Computed values

| Compound | Space group | Case | Theory | Remark | Result |
|---|---|---|---|---|---|
| tetragonal Ru3WTa4 | I4/mmm | neutral missing W atom, supercell of 32 atoms | DFT-r2SCAN | - | electronic DOS in a window of about ±0.4 eV centered on the Fermi energy 0.736 states/eV per atom |
| monoclinic Co2Ru7Mo | Cm | - | optPBE-vdW | - | electronic DOS in a window of about ±0.4 eV centered on the Fermi energy 1.072 states/eV per atom |
| SnGeSSe3 | P3m1 | Sb substituting for Sn (next to 3 S and 3 Se), 25% Sb | r2SCAN+D3(BJ) | - | a 3.673 Å; unit-cell parameter c 24.35 Å; average distance from the dopant site to its 6 nearest neighbors 2.681 Å; volume change per atom -0.134 % |
| cubic SnTi3C | Pm-3m | - | DFT-PBEsol | - | Poisson's ratio (Voigt–Reuss–Hill average) 0.378; longitudinal sound speed in the polycrystalline material 5.968 km/s; vt (polycrystal) 2.643 km/s; ΘD (elastic) 361.9 K |
| Cd3Hg4Te7 | Cm | In substituting for Hg (site 1 of 4), 1 in 8 | DFT-r2SCAN | - | a 33.20 Å; unit-cell parameter b 4.691 Å; unit-cell parameter c 6.579 Å; average distance from the dopant site to its 4 nearest neighbors 2.866 Å; volume change per atom 1.278 % |
| trigonal VMo2TiS8 | P3m1 | - | HSE06+D3(BJ) | - | electronic DOS in a window of about ±0.4 eV centered on the Fermi energy 0.096 states/eV per atom; spin polarisation in the vicinity of the Fermi level -8.15 %; largest atomic spin magnetic moment 1.042 μ_B |
| monoclinic ordered PtS0.5Se1.5 | Pm | 2D form, 2 layers thick | DFT (LDA) | doubtful | electron affinity (EA) 5.02 eV |
| hexagonal niobium(IV) selenide (NbSe2) | P-6m2 | substitutional La on the Nb site (site 1 of 3), 1 in every 12 substituted | rVV10 | - | substitution energy 0.09 eV |
| hexagonal Al3ZnCa3Ge2 | P-62m | (10-10) surface, t_film = 18.1 Å | BEEF-vdW | - | electronic DOS in a window of about ±0.2 eV centered on the Fermi energy 0.348 states/eV per atom |
| Sr2SbBr | R-3m | (11-20) surface, 9.5 Å film | BEEF-vdW | - | calculated band gap 0.76 eV |
| Cu3VS4 | I-42m | - | DFT-PBEsol | - | a 5.196 Å; unit-cell parameter c 10.24 Å |
| monoclinic Rh2Ca2Sb | C2/c | - | PET-OMat-S (machine-learned potential) | - | lowest optical-branch frequency at the BZ center (negative for an imaginary mode) 79.97 1/cm |
| orthorhombic RhZrMg | Pnma | substitutional Ir on the Rh site, 1 in every 8 substituted | BEEF-vdW | - | electronic DOS in a window of about ±0.4 eV centered on the Fermi energy 0.620 states/eV per atom |
| trigonal Sn3Zr2S5Se5 | P3m1 | substitutional Cl on the S site (site 3 of 5), 1 in every 15 substituted | r2SCAN+D3(BJ)-ATM | doubtful: the moment doesn't fit the electron count, so bands are partly filled on this k-mesh | total spin magnetic moment of the cell 0.625 μ_B; largest atomic spin magnetic moment 0.116 μ_B |
| trigonal Al3NbTi2 | P-3m1 | (11-20) surface, t_film = 4.5 Å | DFT-PBEsol | - | average nearest-neighbor distance ⟨dNN⟩ 2.672 Å; vertical distance between the film's topmost and bottommost nuclei 2.624 Å; minimum interatomic distance 2.616 Å |
| monoclinic Al7Ag2La2Sr | C2/m | - | r2SCAN+D3(BJ) | - | electronic DOS in a window of about ±0.4 eV centered on the Fermi energy 0.408 states/eV per atom |
| cubic MnWTa2 | Fm-3m | - | PET-OMat-S (machine-learned potential) | - | compression modulus 239 GPa |
| monoclinic Ni5Nb3Sb5 | C2 | - | SevenNet-l3i5 (machine-learned potential) | - | formation energy from the elements -0.23 eV atom⁻¹ |
| rhombohedral BiSr2SbO6 | R3 | - | DFT-r2SCAN | doubtful: the cell and its end members may not have kept one structure | enthalpy of mixing ΔH_mix from the R3 end members SrBiO3 and SrSbO3 -153.0 meV per atom |
| rhombohedral Ga2Zn2Pt2Sc | R-3m | - | PET-MAD-S 1.6 (machine-learned potential) | - | lowest optical-branch frequency at the BZ center (negative for an imaginary mode) 69.76 1/cm |
| 21R-carborundum | R3m | substitutional Cd on the Si site (site 3 of 7), 4.76% Cd-doped | DFT-r2SCAN | - | total spin magnetic moment of the cell 2 μ_B; largest atomic spin magnetic moment 0.311 μ_B |
| Sc4BiSbS2 | C2/c | - | DFT-PBEsol | - | volume per atom 21.3 Å³/atom |
| 1T-PtSe2 | P-3m1 | Sn substituting for Se, 1 in 18 | DFT-PBEsol | - | electronic DOS in a window of about ±0.4 eV centered on the Fermi energy 0.241 states/eV per atom |
| tetragonal Er2Mg | I4/mmm | - | WC | - | calculated band gap 0.00 eV |